First-principles data

isotropic Eliashberg theory in r²SCAN run on Pd3B [Pnma] finished: Tc from the isotropic Eliashberg equations using r2SCAN with any SOC correction applied = 0.0 K